Computed values

The reaction HfI4 → HfI4* (between the inhibitors) at a full inhibitor layer of (dimethylamino)trimethylsilane (bound by SiMe3(NMe2) + H* → SiC3H9* + C2H7N; 2.5 per nm²), less one molecule per cell, on amorphous HfO$_2$ surface with an OH density of 6.7 nm⁻² (1.19 nm² supercell, gas pressure 10 Pa) was studied in transition-state theory on ωB97M-V//r2SCAN+rVV10 (remark: not checked against measurements; a higher saddle may lie on the way; a lower path may exist; from a constrained structure, not a true saddle; one patch of a glass that a learned potential made; the top may be a constrained point on the way into the layer; with estimated vibrations), where its log10 of the surface reaction rate constant relative to the adsorbed state, k in s⁻¹, T = 250 °C equals 0.0.